Calculated properties

* BaCuP (space group I41md): r²SCAN+rVV10 V/N 22.8 Å3/atom